Computed values

* two-atom system of uncharged B and Zn in free space, zero of energy at infinitely separated atoms, lowest electronic state obtained: scalar-relativistic Hartree-Fock (remark: not checked against measurements) pair potential V(r) at r = 0.1 Å 10547.1 eV, pair potential V(r) at r = 0.125 Å 7329.6 eV, pair potential V(r) at r = 0.15 Å 5314.2 eV, pair potential V(r) at r = 0.2 Å 3017.6 eV, pair potential V(r) at r = 0.25 Å 1855.4 eV, pair potential V(r) at r = 0.3 Å 1221.8 eV
* the third transition state in the aqueous cleavage of the Si-Ge bond of SiH2(GeH3)-GeH3 (a cluster model of SiGe) by HO2⁻ (keeping its O-O bond), 3 further explicit waters, etchant at 1 mol/L, associative path; at this point: H transfer: B3LYP-D4/C-PCM Si(central)–Ge(leaving) bond length 4.586 Å, imag. freq. (abs. value) 1296 cm-1
* Ru(CH2CHCHCH2)(CO)3/N2O thermal ALD process for Ru on Ru(0001), doses: 10 Pa for 2 s then 100 Pa for 10 s, with 5 s purges: a mean-field microkinetic model on optB88-vdW//rev-vdW-DF2 (worse than guessing on published processes) (remark: this model missed its lab check; the precursor already loosens a ligand as it lands; the model has no sink for the precursor's carbon, so any that stays limits growth) ALD window start temperature (temperature scan 50 to 400 °C) 325 °C
* NiAl (space group Pm-3m), Ti migration by the vacancy mechanism, on Ni's site, paired with a vacancy of Ni: r²SCAN (remark: not checked against measurements) solute–vacancy binding energy (positive = attractive) 0.16 eV